Simulation summary

At the DFT (r2SCAN) level, an O atom (bonded to 3 In; 2.67 Å from the defect) at interstitial H (charge -1; as a hydroxyl; nearest metals Ga at 2.6 Å, In at 2.6 Å, In at 2.6 Å, Ga at 3.1 Å and In at 3.2 Å) in a-In-Ga-O (cation ratio In:Ga = 1:1) (remark: not checked against measurements; a learned potential made the glass; it may ionize in a larger cell; metals trap two of the electrons, and in HSE06 such forms are almost never as stable as charge +1; includes a lasting rearrangement of the glass; without the cell's charged background, about 0.2 eV higher per unit of positive charge; with the core hole its sign may differ) shows an O 1s binding energy shift in the initial-state approximation, relative to the O mean in the pristine film of -0.56 eV and an initial-state contribution to the O 1s binding energy shift, referenced to the same atom with no defect present of -0.26 eV.
At the r2SCAN ΔSCF on HSE06 geometries level, a Si atom (bonded to 3 O at 1.62 to 1.64 Å and 1 Si at 2.41 Å; 1.2 Å from the defect's centre; 4.0 Å into the amorphous SiO2 from the interface) at an O vacancy (charge 0; 3.4 Å into the amorphous SiO2 from the interface) in a stack of Si₀.₇₅Ge₀.₂₅(110)/SiO₂ heterostructure with the Si₀.₇₅Ge₀.₂₅ epitaxially strained to Si (remark: atoms' shifts narrowly missed their lab check; one small model of the interface; the frozen core made Si's shifts 12% too large in test molecules; includes this model's interface dipole) shows a Si 2p BE shift (reference: mean line position inside defect-free Si₀.₇₅Ge₀.₂₅) of 3.36 eV.
At the RPBE level, Zr on Ta's site next to a vacancy of Ta in rock-salt TaC [Fm-3m] (in the lowest form on its migration path) (remark: a rival form or path lies close; not checked against measurements) shows a lowest principal value of the force dipole tensor (positive when it dilates the crystal) of 0.3 eV, a middle principal value of the elastic dipole tensor Pij (positive = expands the crystal) of 1.3 eV and an elastic dipole tensor, max. principal value (> 0 for expansion) of 1.3 eV.
At the binary-encounter-Bethe (BEB) theory on Hartree-Fock orbitals with an ωB97M-V threshold level, gaseous FeCpMe(CO)2 (name: dicarbonyl(cyclopentadienyl)(methyl)iron) (remark: not checked against measurements) shows a Maxwellian-averaged ionization rate coefficient at an electron temperature of 2 eV of 6.7e-16 m³/s, a Maxwellian-averaged ionization rate coefficient at an electron temperature of 3 eV of 4.4e-15 m³/s, a Maxwellian-averaged ionization rate coefficient at an electron temperature of 5 eV of 2.6e-14 m³/s and a Maxwellian-averaged ionization rate coefficient at an electron temperature of 10 eV of 1.3e-13 m³/s.
According to hybrid DFT (HSE06), a magnesium–yttrium defect pair (Mg_Al–Y_Al) in sapphire (Al₂O₃) (charge 0, spin 1/2, about C1 symmetry, nucleus: Al with 6 O at 1.85 to 1.96 Å, 1.96 Å from the atom with the most spin) (remark: the isotropic part lacks core polarization) has an a_iso(²⁷Al) of -12.6 MHz and a ²⁷Al dipolar hyperfine coupling b (A∥ = a_iso + 2b) of 1.98 MHz.
At the LAK on r2SCAN geometries level, a Ga atom (bonded to 4 O; 2.74 Å from the defect) at interstitial H (charge -1; as a hydroxyl; nearest metals Zn at 2.3 Å, Zn at 2.5 Å, Ga at 2.6 Å, Ga at 2.6 Å and Zn at 2.7 Å) in amorphous 1:3:6 indium-gallium-zinc oxide (remark: such values missed their lab check; a learned potential made the glass; it may ionize in a larger cell; metals trap two of the electrons, and in HSE06 such forms are almost never as stable as charge +1; the sign means little, as η is near 1) shows a gallium-71 quadrupolar coupling C_Q of -8.7 MHz.
According to RPBE//r2SCAN+rVV10, the etch step *OH + *OH → *O + H2O(g) (H2O forming from OH and a neighbouring OH; once the site has reacted with 2 HCl) on β-Ga₂O₃(010) surface without terminating groups (1.37 nm² cell) (remark: not checked against measurements; a higher saddle may lie on the way; includes a rearrangement after desorption; the initial surface may have a lower form; the saddle covers only a later part of the step; the surface is metastable, as it has a lower form) has an overall reaction barrier, taken as the greatest climb from any state to a later one on the energy profile including desorption of 2.00 eV.
At the r2SCAN+rVV10 level, the reaction Si-H + HCl → Si-Cl + H2 of one molecule with one Si-H bond in hydrogenated amorphous silicon carbonitride (SiCN:H) with 21% H (modelled as Si46N32C26H28) (at one 1.5 Å bond picked as typical, with the attacked Si bonded to H at 1.50, C at 1.78, C at 1.82 and C at 1.97 Å, and the leaving H to 1 Si, with the molecule beside it, before it reacts) (remark: the glass is a bond-switching model) shows a Bader effective charge of the Si being attacked of 2.76 e, a partial charge (Bader) on the leaving H of -0.67 e, an AIM charge on the chlorine atom from the reactant molecule of -0.38 e and a Bader effective charge of the H atom that undergoes transfer of 0.35 e.
At the HISS level, As on Ge's site next to P on Ge's site in diamond-cubic Ge [Fd-3m] (net spin 1 μB at charge +1 and 0 μB at charge 0, in a metastable form at charge 0) (remark: the pair isn't bound at some charges) shows a ΔQ (+1/0) of 2.48 amu^½ Å and a max. atomic displacement, +1/0 of 0.25 Å.
At the DFT (r2SCAN) level, an O atom (bonded to 3 In; 2.93 Å from the defect) at an O vacancy with one H 3.9 Å away (charge +1; as H on metal; the missing O was bonded to 1 In and 3 Zn; the metals nearest to the vacant site are Zn at 2.0 Å, Zn at 2.1 Å, Zn at 2.4 Å, In at 2.5 Å and In at 3.0 Å) in amorphous In-Ga-Zn oxide (In:Ga:Zn = 3:1:1) (remark: such values missed their lab check; a learned potential made the glass) shows a C_Q(¹⁷O) of 4.72 MHz and a ηQ of 0.46.
According to hybrid DFT (HSE06), a gallium–silicon defect pair (Ga_Ge–Si_Ge) in rutile GeO₂ (in its lowest form at each charge) (remark: not checked against measurements) has a (0/1+) defect level above the top of the valence band of 0.03 eV, a pressure coefficient of the (+1/0) transition level relative to the valence band maximum of -10 meV/GPa and a ∂(E_CBM − ε(+1/0))/∂P of 62 meV/GPa.
According to optB86b-vdW on r2SCAN geometries, interstitial Fe in ZrN [Fm-3m] (remark: not checked against measurements) has a heat of solution of Fe from bulk iron of 6.28 eV.
At the r2SCAN+rVV10 level, a gain peak (mostly the O-H stretch of OH bonded to Zn) in the infrared difference spectrum (after less before, reacting groups only, field normal to the surface, 20 cm-1 line width) of the step O-H* + HfCl4 → O-HfCl3* + HCl on hydroxylated wurtzite ZnO(0001) (5.6 bridging OH/nm²) (1.1 nm² cell) (remark: not checked against measurements; the slab has an unscreened polarization field; the product may have lower forms) shows a ΔIIR gained per cell (equal-height single line) of 1.4 km/mol.
At the harmonic transition-state theory on rev-vdW-DF2 level, Al(CH₃)₃* → Al(CH₃)₂* + CH₃* on Mo(321) precovered with 7.2 Cl atoms/nm² (1.11 nm² cell) (remark: this method missed its lab check on clean surfaces' barriers; the layer rearranges into a higher form than its reference, and a lower one may exist; may be too fast, as any rise to the separated fragments isn't counted) shows a log10 of the reactive sticking coefficient at 300 °C, neglecting site blocking by the layer of -2.4.
At the r2SCAN with a full core hole level, an O atom (neighbours In at 2.11 Å (which has 6 O), In at 2.13 Å (6 O), In at 2.20 Å (5 O), In at 2.35 Å (6 O); 2.3 Å from the defect) at an O vacancy (charge +2; the missing O was bonded to 4 In; nearest metals In at 2.1 Å, In at 2.3 Å, In at 2.6 Å, In at 2.7 Å and In at 3.3 Å) in amorphous In2O3 (1 eV broadening, energy scale calibrated to ZnO's measured peak) (remark: such values missed their lab check; a learned potential made the glass) shows an E_onset (O K-edge, σ = 0.25 Mb) of 531.51 eV, an E_centroid (O K-edge XAS, 528–548 eV) of 538.42 eV, a photon energy of the 1st of 4 absorption maxima at the oxygen K edge of 533.6 eV, an absorption peak position E_peak at the O K edge (peak 2 of 4) of 538.0 eV, an O K-edge absorption peak energy (3rd of 4 peaks) of 540.1 eV and a photon energy of the 4th of 4 absorption maxima at the oxygen K edge of 543.5 eV.
According to ωB97M-V/C-PCM//B3LYP-D4, the SiF₃-BH₃⁻ Si-B bond cleaved by OH⁻ in water (cluster model of boron-doped silicon) (3 further explicit waters, etchant at 1 mol/L, associative path) (remark: this method missed its lab check; the change with temperature is unreliable; continuum solvation is poor at so high a charge) has a log10(k_Eyring/s⁻¹) per bond at 80 °C with 1 mol/L etchant of -6.8.
According to RPBE//rev-vdW-DF2, SiHCl₂ adsorbed at Co/Si-terminated CoSi(100) with 0.6 nm⁻² of pre-adsorbed iPr-dad (1.56 nm² cell, iPr-dad: 1,4-diisopropyl-1,4-diazabutadiene) (remark: the same calculation in rev-vdW-DF2 missed its lab check on clean surfaces; the clean surface's cell may differ in width) has a ΔΔE_ads vs. clean surface (positive = weaker binding) of 0.10 eV.
At the DFT (r2SCAN) level, an ordered alloy formed by replacing 1 out of every 16 W atoms with Pd in W [Im3̄m, #229] (neutral W15Pd cell of symmetry Pm-3m, in tension along [100], other stresses relaxed) shows a length of the most stretched W–W bond at 0% tensile strain of 3.190 Å, a length of the most stretched W–W bond at 1% tensile strain of 3.225 Å, a length of the most stretched W–W bond at 2.5% tensile strain of 3.278 Å, a length of the most stretched W–W bond at 5% tensile strain of 3.366 Å, a length of the most stretched W–W bond at 7.5% tensile strain of 3.459 Å and a length of the most stretched W–W bond at 10% tensile strain of 3.560 Å.
At the ωB97M-V/SMD//B3LYP-D4 level, Si–N bond cleavage by H₃PO₄ together with H₃O⁺ in the silicon nitride cluster model Si(NH₂)(OH)₂-N(SiH₃)₂ in aqueous solution (3 further explicit waters, etchant at 1 mol/L, its parts already together, associative path) (remark: this method missed its lab check) shows a Gibbs free energy change from the separated reactants to the product complex at 25 °C of -25.6 kJ mol⁻¹.
At the RPBE on rescaled r2SCAN geometries level, a free-standing (100) nanofilm (thickness 2.2 nm) of TaN [Fm3̄m, #225] (10 atomic layers, 300 K, current along [001]) (remark: not checked against measurements) shows a ballistic conductance per unit width at E − EF = -0.2 eV of 27.1 G₀/nm, a ballistic conductance per unit width at E − EF = -0.1 eV of 27.1 G₀/nm, a ballistic conductance per unit width at E − EF = +0.1 eV of 25.5 G₀/nm and a ballistic conductance per unit width at E − EF = +0.2 eV of 25.9 G₀/nm.
According to RPBE on r2SCAN geometries, beryllium diffusion via vacancies in HfB₂ [P6/mmm, #191] (on Hf's site, paired with a vacancy of Hf) (remark: not checked against measurements; may not be converged with the cell's size) has an Eb(solute–vacancy), with Eb > 0 for attraction of 0.21 eV.
According to DFT (r2SCAN), a Ga atom (bonded to 4 O; 2.50 Å from the defect) at an O vacancy (charge +2; the missing O was bonded to 2 Ga and 1 Zn; nearest metals Ga at 1.8 Å, Zn at 2.4 Å, Ga at 2.5 Å, Ga at 3.2 Å and Ga at 3.5 Å) in a-Ga-Zn-O (cation ratio Ga:Zn = 5:1) (remark: not checked against measurements; a learned potential made the glass; without the cell's charged background, about 0.2 eV higher per unit of positive charge; with the core hole its sign may differ) has a Ga 1s binding energy shift in the initial-state approximation, relative to the Ga mean in the pristine film of 0.32 eV and an initial-state contribution to the Ga 1s binding energy shift, referenced to the same atom with no defect present of 0.26 eV.
According to DFT (r2SCAN), an additional O atom in a-Ni₅₅W₄₅ (in one cell, at the highest saddle of the easiest endless path, with nearby atoms Ni 1.85, W 2.01, W 2.10, W 2.25 Å away, without zero-point energy) (remark: not checked against measurements; a cell of the glass isn't fully settled; the settled glass's own saddles weren't calculated, which makes the barrier unsure; for H in metallic glasses such barriers are mostly above the measured ones; a learned potential made the glass) has an energy barrier to permeation per permeating atom measured from gas-phase O₂ (S = 1) of -0.51 eV.
At the ωB97M-V/SMD//B3LYP-D4 with 12 explicit outer waters and a learned potential's vibrations level, the aqueous conversion of [Hf(C4H4O5)(H2O)5]²⁺ (dodecahedral, singlet, ligand bound by 1 alcohol O and 2 carboxyl O, protonated at carboxyl O) to [Hf(C4H4O5)(H2O)6]²⁺ (square antiprismatic, singlet, ligand bound by 1 alcohol O and 1 carboxyl O, protonated at carboxyl O) (balanced by liquid water; ligand, in any protonation state: L-malate) (remark: not checked against measurements; unsure by about 10 kJ/mol) shows a standard Gibbs energy change at 25 °C of 4.0 kJ mol⁻¹.
At the HSE06 on r2SCAN geometries level, a Zn atom (bonded to 4 O and 1 H; to 4 O without the defect; 1.94 Å from the defect) at an O vacancy with one H 3.1 Å away (charge -1; as H on metal; the missing O was bonded to 1 In, 2 Ga and 1 Zn; the metals nearest to the vacant site are Zn at 1.6 Å, In at 2.0 Å, Ga at 2.3 Å, In at 3.2 Å and Ga at 3.4 Å) in a-InGaZnO₄ at a low density of 5.24 g/cm³ (remark: such values missed their lab check; a learned potential made the glass; it may ionize in a larger cell; metals trap two of the electrons, and in HSE06 such forms are almost never as stable as charge +1) shows a C_Q(⁶⁷Zn) of 39.5 MHz.
At the r2SCAN + T-matrix and Boltzmann transport level, a chromium substitutional in diamond (C) (charge +1, 1 unpaired electron, no free-carrier scattering, 1e20 defects/cm³) (remark: this method missed its lab check on dopants that give free carriers; leaves out scattering by the defect's spin or reorientation; rough, as its electronic state depends on the k-points; sensitive to a small gap between the defect's levels) shows an average inverse relaxation time for phonon-defect scattering at 4 THz (force-constant change ΔK only) of 1.6 ns⁻¹, an average inverse relaxation time for phonon-defect scattering at 6 THz (force-constant change ΔK only) of 11 ns⁻¹, an average inverse relaxation time for phonon-defect scattering at 8 THz (force-constant change ΔK only) of 95 ns⁻¹, an average inverse relaxation time for phonon-defect scattering at 12 THz (force-constant change ΔK only) of 290 ns⁻¹, an average inverse relaxation time for phonon-defect scattering at 16 THz (force-constant change ΔK only) of 190 ns⁻¹ and an average inverse relaxation time for phonon-defect scattering at 24 THz (force-constant change ΔK only) of 120 ns⁻¹.
At the PBEsol on HSE06 geometries level, F on O's site next to F on O's site in MgO [Fm-3m] (charge +1, spin 1/2, about D2h symmetry, nucleus: O with 6 Mg at 2.02 to 2.14 Å, 2.02 Å from the atom with the most spin, mean of 4 alike) (remark: this charge is never the stable one) shows a ¹⁷O A_iso of -27.3 MHz, an electron–nuclear dipolar coupling constant T for ¹⁷O (A∥ = A_iso + 2T) of -0.46 MHz and a site spin magnetisation (Voronoi-cell integration) of 0.007 electrons.
At the hybrid DFT (HSE06) level, a sulfur–vacancy defect pair (S_N–Vac_N) in AlN (charge -1, spin 1/2, about C1 symmetry, nucleus: Al with 3 N at 1.94 to 1.97 Å, with the most spin) (remark: the isotropic part lacks core polarization) shows an a_iso(²⁷Al) of 357 MHz and a ²⁷Al dipolar hyperfine coupling b (A∥ = a_iso + 2b) of 17.8 MHz.
According to DFT (PBEsol), perovskite (CaTiO₃)_8 containing 1 substitutional Zn at Ca positions (stress-free, space group Pm, pseudocubic axes a ≤ b ≤ c) (remark: not checked against measurements; the perovskite cell's tilts and polarity may come from its cation order; the cell is polar, so this may be a frozen ferroelectric's response; includes local shifts around the defects) has a formal-charge ionic polarization of 26.6 μC/cm2.
At the DFT (r2SCAN) level, an O atom (bonded to 2 Ga and 1 Zn; 3.02 Å from the defect) at an O vacancy holding one H (charge -1; as H on metal; the missing O was bonded to 3 Ga; nearest metals Ga at 1.7 Å, Ga at 1.8 Å, Ga at 2.2 Å, Zn at 2.9 Å and Ga at 3.1 Å) in a-Ga-Zn-O (cation ratio Ga:Zn = 2:1) (remark: such values missed their lab check; a learned potential made the glass; metals trap two of the electrons) shows a C_Q(¹⁷O) of 5.66 MHz and a ηQ of 0.37.
According to DFT (r2SCAN), polar Pca2₁ ZrO₂ with cation-site fractions of 6.25% Ge and 6.25% Sn (stress-free, one quasi-random Zr28Ge2Sn2O64 cell, uniform polarization reversal with the polar and spacer layers swapping roles) (remark: not checked against measurements) has a polarization switching barrier of 6.0 meV per formula unit, an energy of the switched state relative to the initial state, with the dopant sites unchanged of -5.6 meV per formula unit and a spontaneous polarization Ps (half the switched charge along c) of 33.3 μC/cm2.
According to harmonic transition-state theory on optB88-vdW//rev-vdW-DF2, the reaction chd* → cyclo[CH2CHCHCHCHCH]* + H* on Ru(0001) precovered with 1.3 dmbd per nm² (1.59 nm² cell, chd: 1,3-cyclohexadiene, dmbd: 2,3-dimethylbutadiene) (remark: the same calculation in rev-vdW-DF2 missed its lab check on clean surfaces' barriers; may be too fast, as any rise to the separated fragments isn't counted) has a log10 kf(200 °C) in s⁻¹ of 12.0, a log10 kf(300 °C) in s⁻¹ of 12.2 and a log10 kf(400 °C) in s⁻¹ of 12.3.